diamond cubic Si, Nb_i center, spin magnetic moments of 1 and 0 μB in charge states 0 and -1, respectively | DFT (r2SCAN) (remark: this method missed its lab check) | acceptor ionization energy (0/-): 0.64 eV | transition level ε(0/-) measured down from the CBM: 0.13 eV [expt.: Si (Fd-3m): defect level below the conduction band = 0.28 eV (single crystal, for Nb, acceptor, interstitial, DLTS)]
gaseous AuMe(N2), name: (dinitrogen)(methyl)gold | ωB97M-V//ωB97X-D3(BJ) | proportion of C 2p character in the vertically ionised molecular orbital: 39 % | proportion of Au 6s character in the vertically ionised molecular orbital: 39 % | proportion of Au 5d character in the vertically ionised molecular orbital: 17 % | r_rms of the orbital vacated on vertical ionisation: 1.6 angstrom
reaction NH3* → NH2* + H* on Ru(0001) precovered with 2.0 tmm per nm², 1.02 nm² cell, tmm: trimethylenemethane | harmonic transition-state theory on optB88-vdW//rev-vdW-DF2 (remark: the same calculation in rev-vdW-DF2 missed its lab check on clean surfaces' barriers; any barrier to entering the layer is left out) | log₁₀ of the reaction probability per gas-surface collision at 300 °C, without blocking by the layer: -4.7
θ-Al2O3, V_Al-V_O complex, charge 0, spin 1/2, on the Al site with 4 O at a mean 1.77 Å and the O site with 3 Al at a mean 1.83 Å, about Cs symmetry, nucleus: Al with 4 O at 1.73 to 1.80 Å, 3.21 Å from the atom with the most spin | PBEsol on HSE06 geometries (remark: the isotropic part lacks core polarization) | isotropic hyperfine parameter a for ²⁷Al: -0.80 MHz | ²⁷Al anisotropic hyperfine constant b (A∥ = a + 2b): 0.47 MHz
Sb on Ti's site in amorphous Ti42C17N41, mean over sites | DFT (r2SCAN) (remark: not checked against measurements; a learned potential made the glass; some hops differ from the host atom's; sites were chosen for an easy hop of the host's atom) | binding energy to a neighboring Ti vacancy (positive = attractive): 1.02 eV | activation energy of the vacancy hop relative to that of Ti itself (difference in barriers minus vacancy binding): -1.45 eV
zinc-blende BN, Zr_B center, q = +1, n_def = 1 × 10²⁰ cm⁻³, no scattering by free carriers | HSE06 (partly with r2SCAN force constants) + T-matrix and Boltzmann transport (remark: the same calculation in r2SCAN missed its lab check on dopants that give free carriers; from a small supercell, whose images affect the defect strongly) | phonon thermal conductivity at 300 K with the defect's mass mismatch but unchanged force constants: 362 W/m·K
a 4-atom Bi cluster on monolayer MoS2, unreacted with the surface | HSE06+D3(BJ)//r2SCAN+rVV10 (remark: the same calculation in r2SCAN+rVV10 missed its lab check; the flat form isn't level) | energy of the heaped or upright form less the flat-lying form: -1.45 eV
gas-phase dissociative ionization e⁻ + BHEt → BEt + H⁺ + 2 e⁻ | B2GP-PLYP-D3(BJ)//ωB97X-D3(BJ) (remark: not checked against measurements) | 0 K thermochemical limit for the reaction: 16.83 eV
clean Si0.75Ge0.25(001)-2×1, band of the scissor of SiH2 bonded to two Si (mixed with the scissor of SiH2 bonded to Si; one mode per cell) at the reacting site after the step Si2H6(g) → Si2H5* + H* (at the two atoms of one dimer (bare Si and bare Si)), lateral cell size 2.4 nm² | r2SCAN+rVV10 (remark: the product may have lower forms) | harmonic vibrational wavenumber ν̃: 912 cm-1 | harmonic vibrational frequency upon H-to-D isotopic substitution: 663 cm-1
gaseous RuO3, name: ruthenium trioxide | binary-encounter-Bethe (BEB) theory on Hartree-Fock orbitals with an ωB97M-V threshold (remark: not checked against measurements; Hartree-Fock's electronic state may differ from DFT's) | maximum of the total ionization cross section σ_ion(E) for electron collisions: 7.37 Å² | electron energy at the ionization cross section maximum: 103 eV
transition state of the gas-phase protolysis MoO2Br2 + (CH3)3CNH2 → MoO2((CH3)3CNH)Br + HBr, singlet-state reaction | ωB97X-D3(BJ) | length of the breaking Mo–Br bond: 3.58 angstrom | Mayer bond order (MBO) of the Mo–Br bond being broken: 0.16 | length of the breaking H–N bond: 1.37 angstrom | Mayer bond order (MBO) of the H–N bond being broken: 0.28 | length of the forming Mo–N bond: 2.01 angstrom | MBO of the forming Mo–N bond: 0.79
gas-phase dissociative electron attachment e⁻ + V(O)Me3 → V(O)Me2⁻ + CH3 | r2SCAN-D4//ωB97X-D3(BJ) (remark: not checked against measurements) | 0 K thermochemical limit for the reaction: 1.17 eV
a free-standing (100) film of 4 cation layers cut from body-centred tetragonal (P42/mnm) GaN, indexed on a 5.5 × 5.5 × 3.2 Å cell, bare | r2SCAN+rVV10 (remark: not checked against measurements) | effective coordination number (ECoN) of cation layer 1, counted from the surface (average of the two surfaces): 3.4 | effective coordination number (ECoN) of cation layer 2, counted from the surface (average of the two surfaces): 3.9
gas-phase reaction PtF3 → PtF2 + F | a collision-limit estimate on PBE0-D3(BJ) (remark: not checked against measurements; spin-orbit coupling is treated only roughly) | upper limit of log10 k∞ (k∞ in s⁻¹) at 200 °C: -8.8 | upper limit of log10 k∞ (k∞ in s⁻¹) at 300 °C: -4.6 | upper limit of log10 k∞ (k∞ in s⁻¹) at 400 °C: -1.6
gas-phase reaction [Ir(CO)4]2 → 2 Ir(CO)4 | PBE0-D3(BJ) (remark: not checked against measurements; the dimer is a loose pair) | enthalpy of dissociation at 298 K: 180.0 kJ mol⁻¹ | reaction entropy ΔSr (298 K, 1 bar): 195 J/(mol K)
loss of H⁺ from the C5H10NO4⁺ cation to give neutral C5H9NO4 in water, ligand, in any protonation state: L-glutamate | PBE0-D3(BJ)/SMD//B3LYP-D4 with 12 explicit outer waters (remark: the method's mean absolute error on like measurements is 1.6 log units) | negative base-10 logarithm of the acid dissociation constant at 25 °C: 1.2